DFT results

At the LAK on r²SCAN geometries level, a Zn atom (bonded to 4 O at 1.85 to 2.08 Å) in amorphous InGaZnO4 generated with a cooling rate of 3 K/ps (pristine, quenched model 7) (remark: such values missed their lab check; a learned potential made the glass) shows a ⁶⁷Zn quadrupole coupling C_Q (eQV_zz/h) of -30.8 MHz.